Simulation summary

## Ti₄Co₅Al intermetallic (space group P4/mmm, No. 123)
DFT (r2SCAN) results
Js: 0.35 T
P(EF): 73 %

## ZnMnCrS₄ (zinc manganese chromium sulfide) (space group Imma, No. 74)
DFT (r2SCAN) results
Js: 0.64 T
P(EF): 100 %

## NaLiIrCl₆ (sodium lithium iridium chloride) (space group P3̄1c, No. 163)
DFT (r2SCAN) results
Js: 0.057 T
P(EF): -100 %

## NpAmO₅ (neptunium americium oxide) (space group C2/c, No. 15)
DFT (r2SCAN) results
Js: 0.43 T

## Sc₂ZrOs₃Si₃ (scandium zirconium osmium silicide) (space group Amm2, No. 38)
DFT (r2SCAN) results
Js: 0.003 T
P(EF): 12 %

## Cs2KThAt6 (space group P4/mmm)
r²SCAN+rVV10 results
Js: 0.021 T
P(EF): 100 %

## Li₄CrSnO₆ (lithium chromium tin oxide) (space group C2, No. 5)
r²SCAN+U results
Js: 0.21 T

## Ni3RhCu2 (space group C2/c)
DFT (r2SCAN) results
Js: 0.40 T
P(EF): -62 %